First-principles data

At the RPBE//rev-vdW-DF2 level, cyclo[C(CH3)(SiCl3)CHCHCHCH]* + * → cyclo[C(CH3)(SiCl2)CHCHCHCH]* + Cl* on Si-terminated ZrSi2(021), Miller indices referred to axes with c < a < b shows an energy of the transition state relative to the gas-phase reactant of 1.81 eV.
According to HSE06 ΔSCF, an O atom (bonded to 1 H at 1.02 Å and 2 Al at 1.77 to 1.83 Å; bonded to the added H; 4.1 Å into the amorphous Al2O3 from the interface) at interstitial H (charge +1; 4.9 Å into the amorphous Al2O3 from the interface) in a stack of a-HfO2-coated a-Al2O3 (remark: atoms' shifts narrowly missed their lab check; one small model of the interface) has a core-level O 1s binding-energy shift (relative to the same atom without the defect) of 1.49 eV.
At the RPBE//rev-vdW-DF2 level, the reaction Si2Cl6* → 2 SiCl3* on Si-terminated NbSi2(10-12) precovered with 16.9 Nb per nm² (1.53 nm² cell) (remark: the surface itself rearranges; the layer rearranges into a lower form than its reference; the layer is metastable; the clean surface's value is doubtful; only an estimate, as no saddle converged; a reactant or product has no intact minimum) shows an energy of the transition state less that on the clean surface, both relative to the gas of -1.73 eV.
According to HSE06-D3(BJ)//r2SCAN+rVV10, the reaction O-H* + MgCp2 → O-Mg(C5H5)* + CpH (first ligand exchange) on hydroxylated monoclinic HfO2 (-111) with terminal and bridging OH densities of 2.3 and 2.3 nm⁻² respectively (calculated in a cell of 1.31 square nanometers) (remark: other bonds change too) has a computed gap of the thin slab with its surface states (at the transition state) of 4.43 eV.
At the TASK on r2SCAN geometries level, α-Ga2O3 (R-3c) with Al on 6.25% of the Ga sites (2.6×10²¹ cm⁻³) (periodic array of neutral dopants, at the undoped r2SCAN lattice, no spin-orbit coupling) (remark: not checked against measurements) shows a dopant scattering potential for electrons (rms matrix element times cell volume, between states 0.86 Å⁻¹ apart and 1.91 eV from the band edge) of 30 eV Å³.
At the ωB97M-V//ωB97X-D3(BJ) (ωB97X-V for some structures) level, the gas-phase ligand exchange RuCl4 + Si2H6 → RuHCl3 + SiH3SiH2Cl shows a Eckart tunneling factor at the highest transition state (100 °C) of 1, a Eckart tunneling factor at the highest transition state (200 °C) of 1, a Eckart tunneling factor at the highest transition state (300 °C) of 1 and a Eckart tunneling factor at the highest transition state (400 °C) of 1.
According to harmonic transition-state theory on RPBE//rev-vdW-DF2, the formation of CH3CH2O* and H* from CH3CH2OH* on the Ir(111) slab with EtCp preadsorbed at a surface density of 1.9 nm⁻² (1.61 nm² of surface per periodic cell) (remark: any barrier to entering the layer is left out) has a log10 of the reaction probability per collision from the gas (300 °C, if the layer doesn't block it) of -12.1.
According to RPBE//rev-vdW-DF2, the Langmuir–Hinshelwood step MoBr4* + H* → MoBr3* + HBr* on the Si-terminated (10-11) plane of hexagonal-phase MoSi2 (remark: this method puts whole depositions too far uphill; the surface itself rearranges) has a reaction energy (each species adsorbed separately) of 0.73 eV.